DFT results

formula	symmetry	functional	result
La4Bi3Se	P2/c	r²SCAN+rVV10	centroid of the occupied Bi 6p PDOS (E_F = 0) -2.26 eV; 4p-projected electron count per Se site in the occupied bands 4.6; centroid of the occupied Se 4p PDOS (E_F = 0) -4.16 eV
RbLaIn2Br6	R3	r²SCAN+rVV10 shifted to the HSE06 gap	direct-transition absorption onset at α = 1 × 10⁴ cm⁻¹ 4.12 eV; calculated absorption onset relative to the band gap 0.23 eV; direct-transition absorption onset at α = 10 × 10⁴ cm⁻¹ 4.31 eV; direct contribution to the absorption coefficient at 589 nm 0.00 per μm; ideal solar conversion efficiency of a 0.5 micron thick PV cell without phonon-assisted absorption 0.0 %
Hf4MnPd15	P4/mmm	DFT-r2SCAN	5d-projected electron count per Hf site in the occupied bands 2.7; centroid of the occupied Hf 5d PDOS (E_F = 0) -3.40 eV; 3d-projected electron count per Mn site in the occupied bands 5.4; centroid of the occupied Mn 3d PDOS (E_F = 0) -2.99 eV; 4d-projected electron count per Pd site in the occupied bands 9.3; centroid of the occupied Pd 4d PDOS (E_F = 0) -3.22 eV
BaPdPt2Ga4	R-3m	DFT-r2SCAN	unscreened Drude plasma frequency ħω_p 4.78 eV; lowest principal unscreened plasma frequency 2.27 eV; lowest bulk plasmon energy 12.53 eV; −ε′/ε″ (633 nm) 0.69; absorptance averaged over the solar spectrum in the opaque limit 38 %; daylight transmittance of a 10 nm film 40 %